Calculated properties

CuZrHf4 (P4/mmm), Ta-for-Zr substitution, 1 in 4
functional: PET-OMat-S (machine-learned potential)
ΔE_sub: 0.39 eV

InNi4Ca2Sb3 (C222), La-for-Ca substitution, 1 in 6
functional: PBEsol
ΔE_sub: -0.88 eV

TiMoSi (P31m), Hf substituting for Ti, 1 in 9
functional: MACE-MPA-0 (machine-learned potential)
ΔE_sub: -0.10 eV

InPd2Sb (P-6m2), Ga-for-Sb substitution, 1 in 8
functional: r²SCAN
remark: doubtful
ΔE_sub: 0.01 eV

kesterite copper zinc tin sulfide, Ga-for-Cu substitution (site 1 of 2), 1 in 10
functional: LDA
remark: doubtful: it includes the strain energy of another functional's geometry
ΔE_sub: 0.68 eV

Al3Rh2Ru (P4/mmm), Zn-for-Al substitution (8-fold site), 1 in 12
functional: GAM
remark: doubtful: it includes the strain energy of another functional's geometry
ΔE_sub: 1.16 eV

barium peroxide (Cmce), S-for-O substitution (site 1 of 2), 1 in 16
functional: r²SCAN
ΔE_sub: 0.50 eV

AlNi8Zr3 (Cm), Sc-for-Zr substitution (next to 1 Al, 12 Ni and 3 Zr), 1 in 9
functional: r²SCAN
ΔE_sub: -0.16 eV

Pd6FeW (P4/mmm), Ni-for-Fe substitution, 1 in 4
functional: HSE06
remark: doubtful: it includes the strain energy of another functional's geometry
ΔE_sub: -1.27 eV

Al4InP5 (I-4m2), Sn-for-In substitution, 1 in 5
functional: HSE06
ΔE_sub: 1.67 eV

rhombohedral BiFeO3 (R3c), Lu substituting for Bi, 1 in 8
functional: HSE06
ΔE_sub: -6.02 eV

La3Ir7Pt2 (C2/m), Hf substituting for La (16-fold site), 1 in 9
functional: r2SCAN+SOC
remark: doubtful: it includes the strain energy of another functional's geometry
ΔE_sub: 0.18 eV

Bi2Te3-type diindium tritelluride, Sn-for-In substitution, 1 in 14
functional: HSE06+D3(BJ)
ΔE_sub: 0.12 eV

AlAg4 (C2/m), Zn-for-Ag substitution, 1 in 24
functional: SevenNet-0 (machine-learned potential)
ΔE_sub: -0.10 eV

In2HgSe2Te2 (C2), Ga-for-In substitution (site 1 of 2), 1 in 10
functional: PBEsol+D3
remark: doubtful: it includes the strain energy of another functional's geometry
ΔE_sub: -0.15 eV

Zn3Sb2 (P-1), Te substituting for Sb (site 2 of 2), 1 in 12
functional: r²SCAN
ΔE_sub: 0.28 eV

Al5Ga (P-3m1), In-for-Ga substitution, 1 in 4
functional: MACE-MPA-0 (machine-learned potential)
ΔE_sub: 0.53 eV

In7N6As (P1), O-for-N substitution (site 3 of 6), 1 in 12
functional: HSE06
ΔE_sub: -2.28 eV

Ga5RuHf (P4/mmm), Sc-for-Hf substitution, 1 in 4
functional: r2SCAN+SOC
ΔE_sub: -0.77 eV

Hg5SeTe4 (Cm), Au-for-Hg substitution (site 5 of 5), 1 in 15
functional: HSE06
remark: doubtful: it includes the strain energy of another functional's geometry
ΔE_sub: 0.82 eV

ZnCd6S2Se5 (R3m), Ga-for-Cd substitution (site 1 of 6), 1 in 24
functional: HSE06
remark: doubtful
ΔE_sub: 0.97 eV

Pb3InZr5 (P63/mcm), Ge-for-In substitution, 1 in 4
functional: PBEsol
ΔE_sub: -1.48 eV

scheelite-type zirconium orthosilicate, Ga-for-Si substitution, 1 in 10
functional: r2SCAN+D3(BJ)
remark: doubtful: it includes the strain energy of another functional's geometry
ΔE_sub: 5.13 eV

NiCoHf2Si2 (R3m), Sb-for-Si substitution (next to 3 Co and 1 Ni), 1 in 8
functional: LDA
remark: doubtful: it includes the strain energy of another functional's geometry
ΔE_sub: -0.19 eV